First-principles data

an isolated neutral He–F atom pair (putative electronic ground state) was studied in scalar-relativistic r2SCAN, where its highest occupied molecular orbital energy at a separation of 0.25 Å equals -2.92 eV, its highest occupied molecular orbital energy at a separation of 0.3 Å equals -2.99 eV, its highest occupied molecular orbital energy at a separation of 0.35 Å equals -3.06 eV, its highest occupied molecular orbital energy at a separation of 0.4 Å equals -3.11 eV, its highest occupied molecular orbital energy at a separation of 0.45 Å equals -3.14 eV and its highest occupied molecular orbital energy at a separation of 0.5 Å equals -3.17 eV.
RuH(PF₃)₂(ads) → Ru(PF₃)₂(ads) + H(ads) on Al-terminated RuAl(100) was studied in rev-vdW-DF2, where its r(Ru···H) of the scissile bond in the transition structure equals 2.15 Å, its ν‡ (magnitude of the imaginary frequency, fixed slab) equals 282 cm^-1, its net Bader charge of the adsorbate at the transition state equals -2.23 e and its ΔZPE‡ (forward) equals -0.08 eV.
HF* → F* + H* on F-precovered Mo(110) (10.7 F atoms/nm²) (1.12 nm² surface supercell) was studied in r2SCAN+rVV10//rev-vdW-DF2 (remark: the same calculation in rev-vdW-DF2 missed its lab check on clean surfaces' barriers; an adsorbed state may be short-lived; the layer has a lower arrangement that the search missed; the layer rearranges into a higher form than its reference, and a lower one may exist), where its reaction barrier measured from the adsorbed reactant equals 0.48 eV.
the gas-phase ligand exchange Mo((CH3)3CN)2(N(CH3)2)2 + Si2H6 → MoH((CH3)3CN)2(N(CH3)2) + CH3N(CH3)SiH2SiH3 was studied in transition-state theory with Eckart tunneling on PBE0-D3(BJ)//ωB97X-D3(BJ) (remark: not checked against measurements), where its log10 k_HPL at 100 °C (k in cm³/molecule/s) equals -22.0, its log10 k_HPL at 200 °C (k in cm³/molecule/s) equals -20.9, its log10 k_HPL at 300 °C (k in cm³/molecule/s) equals -20.1 and its log10 k_HPL at 400 °C (k in cm³/molecule/s) equals -19.5.
Within r2SCAN+rVV10//rev-vdW-DF2, the reaction Ni(cyclo[CCHCHCHCH])* → Ni* + cyclo[CCHCHCHCH]* on Ni-terminated δ-Ni2Si(100) (axes b < a < c) (remark: this method puts whole depositions too far uphill) is found to have a ΔE_rxn (species adsorbed separately) of 0.43 eV.
Within PBEsol, interstitial zirconium (Zrᵢ) diffusion in cubic BN (path: the lowest for long-range travel, charge +2) (remark: not checked against measurements) is found to have a migration energy barrier of 3.10 eV, a pressure derivative of the migration barrier, dE_m/dP of -1.9 Å³, a strain derivative of the migration barrier for biaxial strain in the (001) plane (tensile positive), minimum over orientations of -44 meV/%, a rate of change of the diffusion barrier with equibiaxial tensile strain in the (001) plane, highest value over orientations of 165 meV/%, a minimum strain derivative of the migration barrier over orientations, uniaxial stress along [110] (tensile strain positive) of -100 meV/% and a highest change in migration barrier per unit tensile strain over all orientations, uniaxial stress along [110] of 116 meV/%.
Within r2SCAN+rVV10, the tetragonal (P42/nmc) phase of ZrO₂ doped with Zn on 3.12% of cation sites, with 1.56% of the O sites vacant for charge compensation (zero stress, one Zr₃₁ZnO₆₃ special quasirandom structure (SQS)) is found to have an effective coordination number around Zn of 3.7, a mean Zn bond length of 1.976 Å, an effective coordination number around Zr of 6.7, a mean Zr bond length of 2.153 Å, an effective coordination number around O of 3.3 and a mean O bond length of 2.149 Å.
vacant Mo site in freestanding monolayer MoSi₂N₄ was studied in r2SCAN+rVV10 (remark: not checked against measurements), where its defect formation energy in the neutral charge state, with the Mo chemical potential set by bcc Mo equals 8.49 eV.
the gas-phase reaction Ga(OtBu) → Ga + OtBu was studied in PBE0-D3(BJ), where its Ga-L bond length in the reactant (L = leaving ligand, bound through O) equals 1.788 Å, its summed Wiberg-Mayer bond order to the departing ligand equals 1.02, its relaxed stretching force constant of the bond being broken equals 273 N/m, its QTAIM charge of the leaving ligand in the reactant equals -0.68 e and its vertical bond dissociation energy, electronic energy only equals 403 kJ mol⁻¹.
Within TASK on r2SCAN+rVV10 geometries, MoTe₂ (2H polytype, P63/mmc) containing 5.4×10²⁰ As atoms per cm³ on 2.08% of its Te lattice sites (layered bulk, neutral dopants in a periodic supercell, undoped r2SCAN+rVV10 lattice parameters, without SOC) (remark: the same calculation in HSE06 missed its lab check; the mass is rough, as the band is strongly mixed; the sampled k-points may miss some valleys) is found to have an optical m* for p-type carriers of 0.984 mₑ and an unscreened free-carrier plasma energy of 0.870 eV.
Within r2SCAN+rVV10//rev-vdW-DF2, ring-C6 adsorbed on Al-terminated θ-CuAl2(001) (ring-C6: a ring of bare carbon atoms) (remark: the same calculation in rev-vdW-DF2 missed its lab check; the surface itself rearranges) is found to have an E_f (vs. CH₄(g), H₂(g)) of 12.78 eV.
Within ωB97M-V//ωB97X-D3(BJ), the abstraction reaction RuCl₂(CO)₃ + SiH₃ → RuCl(CO)₃ + SiH₃Cl in the gas phase (remark: this method missed its lab check on transition metals' reaction enthalpies) is found to have a molar reaction enthalpy ΔrH at T = 298 K of -177.3 kJ mol⁻¹, a ΔG_rxn (100 °C, 1 bar) of -180.1 kJ mol⁻¹, a ΔG_rxn (200 °C, 1 bar) of -180.7 kJ mol⁻¹, a ΔG_rxn (300 °C, 1 bar) of -181.3 kJ mol⁻¹ and a ΔG_rxn (400 °C, 1 bar) of -181.8 kJ mol⁻¹.
Within ωB97M-V with measured sublimation enthalpies and rev-vdW-DF2's formation energy of the solid, the reaction 2 Ta(CH3)3Cl2(g) + 26/7 [AlH(CH3)2]2(g) → Ta2Al(s) + 17/7 Al(CH3)3(g) + 43/14 Al(CH3)2Cl(g) + 13/14 AlH(CH3)Cl(g) + 13/2 CH4(g) (remark: this method missed its lab check) is found to have a heat of reaction at 298 K (ΔH) of -5.43 eV.
Within r2SCAN-D4/SMD//B3LYP-D4 with no outer waters, the aqueous conversion of [Ce(C2H4NO2)(OH)(H2O)5]⁺ (distorted dodecahedral, doublet, ligand bound by 1 amine N and 1 carboxyl O) to [Ce(C2H4NO2)(OH)(H2O)3]⁺ (octahedral, doublet, ligand bound by 1 amine N and 1 carboxyl O) (balanced by liquid water; ligand, in any protonation state: glycinate) (remark: not checked against measurements; Ce's f orbital was held fixed, which can move it by several kJ/mol) is found to have a standard free energy change ΔG° at 25 °C of 7.2 kJ mol⁻¹.
A hydrogen interstitial (Hᵢ) in Ge-I (defect charge -1, concentration 1e20 cm⁻³, carrier-phonon scattering not included) was studied in r2SCAN + T-matrix and Boltzmann transport (remark: this method missed its lab check on dopants that give free carriers), where its lattice thermal conductivity κL at 200 K equals 64.2 W m⁻¹ K⁻¹, its lattice thermal conductivity κL at 400 K equals 34.1 W m⁻¹ K⁻¹ and its lattice thermal conductivity κL at 600 K equals 23.3 W m⁻¹ K⁻¹.
Within PBE0-D3(BJ)/SMD//B3LYP-D4, the reaction of Ge(OH)₃(OGeF(OH)₂) with HCl in water to yield GeFCl(OH)₂ and Ge(OH)₄ (1 molar in pure water, molecules treated as undissociated, explicit solvent omitted) (remark: checked against only a few measurements) is found to have a ΔrG(25 °C) of -33.9 kJ mol⁻¹.